DFT results

compound	space group	case	functional	remark	result
ScIrO₄	No. 14	-	DFT (PBEsol)	-	θ_D^el 453.2 K
MgCd3S2Se2	Amm2	Sb substituting for Se, 1 in 8	HSE06 hybrid DFT	-	calculated HOMO-LUMO gap 0.000 eV
Sc5Bi4Se	I4/mmm	(100) surface, 8.3 Å film	DFT (PBEsol)	-	work function 3.90 eV
Ruddlesden-Popper Sr₃Fe₂O₆	No. 139	-	r2SCAN+rVV10	not the ground state	mean density of states in a window of roughly ±0.4 eV centred on E_F 0.167 states/eV per atom; spin polarization near the Fermi level -50.65 %; maximum atom-resolved spin moment 3.718 μ_B